Calculated properties

compound  space group  method  result
Ca3S2Se  P-6m2  PET-OMat-S (machine-learned potential)  incompressibility 53 GPa
HfNb2TiO8  Pmmm  PBEsol  average volume per atom 11.6 Å³/atom